Computed values

formula	functional	remark	calculated band gap E_g of the slab [eV]
amorphous SiO2/largely crystalline HfO2 with a mixed oxide layer of 75% Tb and 25% P	r2SCAN with HSE06's opening	a learned potential made the glass; 4f levels left out	4.986
amorphous SiO2/largely crystalline HfO2 with a mixed oxide layer of 75% Ti and 25% Mg	r2SCAN with HSE06's opening	a learned potential made the glass	4.194
amorphous SiO2/largely crystalline HfO2 with a mixed oxide layer of 75% P and 25% Zr	r2SCAN with HSE06's opening	a learned potential made the glass	4.783
amorphous SiO2/largely crystalline HfO2 with a mixed oxide layer of 75% Sn and 25% Mg	r2SCAN with HSE06's opening	a learned potential made the glass	3.680
amorphous SiO2/largely crystalline HfO2 with a mixed oxide layer of 75% Nd and 25% In	r2SCAN with HSE06's opening	a learned potential made the glass; 4f levels left out	4.591
amorphous SiO2/largely crystalline HfO2 with an oxide layer of 75% Gd and 25% Ge	r2SCAN with HSE06's opening	a learned potential made the glass; 4f levels left out	4.925
amorphous SiO2/largely crystalline HfO2 with an oxide layer of 75% Sr and 25% Ge	r2SCAN with HSE06's opening	a learned potential made the glass	4.727
BO_x-layered amorphous SiO2/largely crystalline HfO2 stack	r2SCAN with HSE06's opening	a learned potential made the glass	5.090